DFT results

Task: estimate the transition-state theory on rev-vdW-DF2//r2SCAN+rVV10 (no better than guessing on published processes) result for the initial uptake of tetraisopropoxohafnium with no inhibitor on bare Cu(111) as against amorphous TiO2 with 4.1 × 10¹⁴ OH/cm² (precursor gas at 10 Pa) (remark: this method missed its lab check on sticking probabilities; first steps on ideal surfaces, not a film's selectivity; one patch of a glass that a learned potential made; the limits are for a further step that takes 1 s or no time; this approach missed its lab check on selectivity; uptake on Cu(111) may be too high; uptake on TiO2 may be too high).
Answer: log10 uptake-rate ratio, Cu(111) over TiO2, at 150 °C (lower bound) -2.8, log10 uptake-rate ratio, Cu(111) over TiO2, at 250 °C (lower bound) -3.8, log10 uptake-rate ratio, Cu(111) over TiO2, at 350 °C (lower bound) -4.4, upper estimate of log10 of the uptake rate on Cu(111) relative to TiO2 at 150 °C 0.0, upper estimate of log10 of the uptake rate on Cu(111) relative to TiO2 at 250 °C -0.7 and upper estimate of log10 of the uptake rate on Cu(111) relative to TiO2 at 350 °C -1.7